Q: What does HSE06 on r2SCAN+rVV10 geometries give for tetragonal (P42/nmc) HfO2 with Y on 6.25% of the cation sites and compensating vacancies on 1.56% of the O sites (clamped to the polar phase's (001) plane at +3% biaxial strain, in its own lowest orientation, one quasi-random Hf30Y2O63 cell) (remark: the same calculation in r2SCAN+rVV10 missed its lab check; the tetragonal cell is distorted, and is tetragonal only on average)?
A: The energy difference from the polar Pca2_1 film, E − E_film(Pca2_1) is -14.3 meV per formula unit.